According to DFT (PBEsol), AgCl2Na [P-3m1, #164] has a harmonic mean of the directional hole effective masses of 1.304 m_0.
According to DFT (PBEsol), CGeSi2 [I-42d, #122] (+2% (001) biaxial strain, out-of-plane dimension fixed) (remark: doubtful: the gap is so narrow that the bands may be inverted) has a harmonic mean of the directional hole effective masses of 0.481 m_0.
At the r2SCAN+rVV10 level, AlInP2 [R3m, #160] (uniaxially strained by +1.2% along [11-20]) shows a harmonic mean of the directional hole effective masses of 0.292 m_0, a strain-induced change in total energy of 1.109 meV atom⁻¹ and a uniaxial tensile stress (negative in compression) of 1.286 GPa.
At the DFT (PBEsol) level, BaO6SrTi2 [Fm-3m, #225] (+1% equibiaxial strain in (001)) (remark: doubtful) shows a harmonic mean of the directional hole effective masses of 1.141 m_0.
At the DFT (PBEsol) level, Mg2CdZn5O8 [R3m] (remark: doubtful: the gap is so narrow that the bands may be inverted) shows a harmonic mean of the directional hole effective masses of 0.653 m_0.
According to revPBE+D3, AuCl6Li5 [C2/m, #12] (in the Li5AgCl6 lattice) (remark: doubtful) has a harmonic mean of the directional hole effective masses of 2.675 m_0.
At the r2SCAN meta-GGA level, a 2D sheet of MoS4W (uniaxially strained in-plane by +1%, normal to a shortest lattice vector) shows a harmonic mean of the directional hole effective masses of 2.322 m_0, a strain-induced change in total energy of 1.196 meV atom⁻¹ and a σ2D (uniaxial, tensile positive) of 1.369 N/m.
At the DFT-LDA level, AlAs2Ga [Cm, #8] (+2% (001) biaxial strain, out-of-plane dimension fixed) shows a harmonic mean of the directional hole effective masses of 0.126 m_0.
According to DFT (PBE), O6Sr2TiZr [I4/m, #87] (+3% (110) biaxial strain, out-of-plane dimension fixed) (remark: doubtful) has a harmonic mean of the directional hole effective masses of 1.933 m_0.
According to DFT (PBEsol), Cd2MgTe4Zn [Cm, #8] has a harmonic mean of the directional hole effective masses of 0.227 m_0.
According to DFT (PBEsol), PbZrO3 [Pnma] (remark: doubtful) has a harmonic mean of the directional hole effective masses of 0.765 m_0.
According to r2SCAN meta-GGA, CuZn2AlSe4 [I-42m] has a harmonic mean of the directional hole effective masses of 0.415 m_0.